Calculated properties

Compound; Symmetry; System; Theory; Remark; Result
one arsenic atom incorporated on the scandium sublattice in the outermost plane of the scandium-terminated (010) face of ScSi; -; axes c < a < b, As relaxes off the site; RPBE on rescaled rev-vdW-DF2 geometries; "the same calculation in rev-vdW-DF2 missed its lab check on pure metals; metastable, as the impurity lies over 1 eV lower away from the site"; "substitution energy (As taken from gaseous AsH3 minus 3/2 H2, Sc returned to solid Sc) 1.20 eV; segregation energy (from the like site 4.8 Å deep, negative if this site is favored) -1.27 eV"
orthorhombic (Pca2_1) Hf0.5Zr0.5O2(001) ferroelectric capacitor with W(110) electrodes at zero bias; -; 8 cation planes thick, ordered alloy, bcc W strained to fit the film, abrupt single-domain model, polarization counted from cubic fluorite, with 1/2 H added for each outermost cation at its top interface, polarized toward the top interface; RPBE on r2SCAN+rVV10 geometries; "not checked against measurements; includes any change in the interface's reconstruction"; energy change from the stoichiometric interface (relative to H2 at 0 K, uncorrected) -0.39 eV per H added
polar Pca2₁ phase of ZrO2 with 6.25 cat.% Er and compensating vacancies on 1.56% of O sites; -; (111) film at -2% biaxial strain, one quasi-random Zr30Er2O63 cell; r2SCAN+rVV10; -; "volume per cation site 33.50 Å³; mean polar displacement of the anions from their fluorite sites 0.280 Å; mean in-plane stress (positive if tensile) -7.6 GPa"
TiAl3-type TaPd3; -; -; RPBE + Boltzmann transport; the same calculation in r2SCAN missed its lab check; "phonon-limited resistivity at 673 K (along a) 23.2 μΩ cm; phonon-limited resistivity at 673 K (along c) 33.7 μΩ cm; phonon-limited resistivity at 673 K (averaged over directions) 25.9 μΩ cm"
β-Ga2O3; C2/m; As_{Ga} center, octahedral Ga site, charge +2, no free-carrier scattering, 1e20 defects/cm³, averaged over directions; PBEsol (partly with r2SCAN force constants) + T-matrix and Boltzmann transport; the same calculation in r2SCAN missed its lab check on dopants that give free carriers; lattice thermal conductivity at 300 K (with only the defect's mass change) 17.0 W/(m K)
a-In–Ga–Zn–O with cation ratio In:Ga:Zn = 1:3:6; -; O atom (bonded to 2 In, 1 Ga and 1 Zn at 1.91 to 2.28 Å), defect-free, quenched sample 1; DFT-r2SCAN; "such values missed their lab check; a learned potential made the glass; the sign means little, as η is near 1"; "quadrupole coupling C_Q of ¹⁷O -2.65 MHz; field-gradient asymmetry η 0.94"
orthorhombic Si2ON2; Cmc21; Se_{N} center; G₀W₀@r2SCAN + r2SCAN relaxation energies; "the host's gap may be too narrow; the carriers probably lie mostly on the host's atoms; not converged with the cell's size; not checked against measurements"; transition level above valence band (+1/-1) 4.90 eV
clean (111) surface of rhodium; -; "surface Rh atom (bonded to 9 Rh, and to 2 C of the adsorbate; 0.2 Å above the adsorbate-free surface's top heavy atom; one of 2 alike) beside intact adsorbed MgCp2, coverage 1.01 per nm²"; r2SCAN ΔSCF on r2SCAN+rVV10 geometries; "its lab check passed, but had no case like this; partly dissociated, with a bond stretched by over 18%; at best metastable, as a reacted form is lower"; "core-level Rh 3d5/2 binding energy (from the Fermi level, calibrated to one measured line) 306.97 eV; core-level Rh 3d5/2 binding-energy shift (relative to the substrate's own line) -0.25 eV; initial-state part of the Rh 3d5/2 shift (relative to the substrate's own line) -0.39 eV; final-state (screening) part of the Rh 3d5/2 shift (relative to the substrate's own line) 0.14 eV"
the gas-phase ligand exchange MoF6 + SiH(CH3)3 → MoHF5 + SiF(CH3)3; -; -; ωB97X-D3(BJ); -; "Mo-F distance (reacting bond in the first reactant) 1.82 Å; Mo-F Mayer bond order (reacting bond in the first reactant) 0.97; Hirshfeld charge on the Mo in the first reactant 1.15 e; Si-H distance (reacting bond in the second reactant) 1.49 Å; Si-H Mayer bond order (reacting bond in the second reactant) 0.94; Hirshfeld charge on the Si in the second reactant 0.36 e"
rock-salt MgO; -; C_{O} center, neutral, 2 unpaired electrons, 1e20 defects/cm³; r2SCAN + T-matrix and Boltzmann transport; "this method missed its lab check; leaves out scattering by the defect's spin or reorientation; the change in the bonds probably reaches beyond the atoms calculated"; "mean phonon-defect scattering rate from the mass change alone (2 THz) 0.0022 ns⁻¹; mean phonon-defect scattering rate from the mass change alone (3 THz) 0.010 ns⁻¹; mean phonon-defect scattering rate from the mass change alone (4 THz) 0.030 ns⁻¹; mean phonon-defect scattering rate from the mass change alone (6 THz) 0.12 ns⁻¹; mean phonon-defect scattering rate from the mass change alone (8 THz) 0.18 ns⁻¹; mean phonon-defect scattering rate from the mass change alone (12 THz) 8.1 ns⁻¹"
RuO2(110)-supported Co_3 cluster (bare support); -; unreacted with the surface; r2SCAN+rVV10; "this method missed its lab check; rests on an intact structure that is metastable against reacting with the surface; the slab's magnetism may be an artefact"; energy of the heaped or upright form less the flat-lying form 1.05 eV
interstitial Ir in amorphous Ta36Si14N50; -; relaxed from the largest voids, mean over sites; PBEsol on r2SCAN geometries; "not checked against measurements; a learned potential made the glass; the glass settled further at some sites"; solution energy (against bulk Ir) 0.20 eV